Calculated properties

r2SCAN meta-GGA run on Sr₂AuO₂I (space group R3̄m, rhombohedral) finished: r2SCAN-calculated ε_inf = 3.91
r2SCAN meta-GGA run on Rb2Sn2O3 (space group R-3m) finished: r2SCAN-calculated ε_inf = 4.53
r2SCAN meta-GGA run on CaAl2ThO6 (space group Pmc21) finished: r2SCAN-calculated ε_inf = 3.98
r2SCAN meta-GGA run on PbSb₂O₆ (space group P3̄1m, trigonal) finished: r2SCAN-calculated ε_inf = 4.08
r2SCAN meta-GGA run on Si₂O(BO₃)₂ (space group P3̄, trigonal) finished: r2SCAN-calculated ε_inf = 2.29
r2SCAN meta-GGA run on K₂CdO₂ (space group I4/mmm, tetragonal) finished: r2SCAN-calculated ε_inf = 3.07
r2SCAN meta-GGA run on tetragonal CsTcO₄ finished: r2SCAN-calculated ε_inf = 2.61
r2SCAN meta-GGA run on Na₂PdF₄ (space group P2₁/c, monoclinic) finished: r2SCAN-calculated ε_inf = 2.35
r2SCAN meta-GGA run on CsReO4 (space group I41/a) finished: r2SCAN-calculated ε_inf = 2.55
r2SCAN meta-GGA run on orthorhombic perovskite NaTaO₃ (space group Pnma, orthorhombic) finished: r2SCAN-calculated ε_inf = 4.75
r2SCAN meta-GGA run on CuBe2O2F (space group R-3m) finished: r2SCAN-calculated ε_inf = 4.64
r2SCAN meta-GGA run on ZnPtF₆ (space group R3̄, rhombohedral) finished: r2SCAN-calculated ε_inf = 3.02
r2SCAN meta-GGA run on chalcopyrite ZnSiSb₂ finished: r2SCAN-calculated ε_inf = 14.39
r2SCAN meta-GGA run on MgSO₄ (space group R3̄c, rhombohedral) finished: r2SCAN-calculated ε_inf = 2.38
r2SCAN meta-GGA run on BeSi₂O₅ (space group Ccc2, orthorhombic) finished: r2SCAN-calculated ε_inf = 2.44
r2SCAN meta-GGA run on Mg₂ZnI₆ (space group P3̄1m, trigonal) finished: r2SCAN-calculated ε_inf = 4.35
r2SCAN meta-GGA run on Li₄TeI₂ (space group P3̄m1, trigonal) finished: r2SCAN-calculated ε_inf = 3.75
r2SCAN meta-GGA run on KCl₃ (space group Pnma, orthorhombic) finished: r2SCAN-calculated ε_inf = 3.20
r2SCAN meta-GGA run on MgGaCl₃ (space group R3̄, rhombohedral) finished: r2SCAN-calculated ε_inf = 3.39
r2SCAN meta-GGA run on monazite-type BiPO₄ finished: r2SCAN-calculated ε_inf = 4.18
r2SCAN meta-GGA run on CsTlF₂ (space group P2₁/m, monoclinic) finished: r2SCAN-calculated ε_inf = 2.98
r2SCAN meta-GGA run on RbLuSe₂ (space group R3̄m, rhombohedral) finished: r2SCAN-calculated ε_inf = 5.03
r2SCAN meta-GGA run on NaLiWO4 (space group P4122) finished: r2SCAN-calculated ε_inf = 2.93
r2SCAN meta-GGA run on Li₂LaGaS₄ (space group I4̄2m, tetragonal) finished: r2SCAN-calculated ε_inf = 5.69
r2SCAN meta-GGA run on Ba2YBiO6 (space group R-3) finished: r2SCAN-calculated ε_inf = 4.36
r2SCAN meta-GGA run on CsSr₂Nb₃O₁₀ (space group P4/mmm, tetragonal) finished: r2SCAN-calculated ε_inf = 4.28
r2SCAN meta-GGA run on RbAlP₂O₆F₂ (space group P3̄m1, trigonal) finished: r2SCAN-calculated ε_inf = 2.20
r2SCAN meta-GGA run on NaBi3O4Br2 (space group Amm2) finished: r2SCAN-calculated ε_inf = 5.06
r2SCAN meta-GGA run on TiGe₂N₄ (space group P3̄m1, trigonal) finished: r2SCAN-calculated ε_inf = 7.30
r2SCAN meta-GGA run on β-MgCl2 (space group P-3m1) finished: r2SCAN-calculated ε_inf = 2.76
r2SCAN meta-GGA run on Mo₃O₂S₆ (space group P321, trigonal) finished: r2SCAN-calculated ε_inf = 9.78
r2SCAN meta-GGA run on Rb₄MgCdO₄ (space group I222, orthorhombic) finished: r2SCAN-calculated ε_inf = 3.17